Task: estimate the DFT-PBEsol result for GaAlP2 (P3m1) (P = 2 GPa) (remark: without LO-TO splitting).
Answer: top optical phonon 450 cm-1

Task: estimate the PET-OMAD-S (machine-learned potential) result for Pb3La3TlGa2 (P3) (remark: without LO-TO splitting).
Answer: top optical phonon 147 cm-1

Task: estimate the DFT-PBEsol result for Ge3S2Se (P-3m1) (remark: without LO-TO splitting).
Answer: top optical phonon 252 cm-1

Task: estimate the DFT-PBE result for In2GaAl3N6 (P3m1) (remark: without LO-TO splitting).
Answer: top optical phonon 788 cm-1

Q: What does DFT (LDA) give for NaCuSe (P4/nmm) (+2% uniaxial strain along [110], other dimensions held) (remark: without LO-TO splitting)?
A: The top optical phonon is 205 cm-1.

Task: estimate the PET-OMat-S (machine-learned potential) result for Cu2BiS3 (P2_1/c) (remark: without LO-TO splitting).
Answer: top optical phonon 405 cm-1

Task: estimate the PET-OMat-S (machine-learned potential) result for MnFeNi4Pt2 (P-4m2) (remark: without LO-TO splitting).
Answer: top optical phonon 248 cm-1

Task: estimate the DFT (r2SCAN) result for Y2PF3 (Cmmm) (at 6 GPa) (remark: without LO-TO splitting).
Answer: top optical phonon 581 cm-1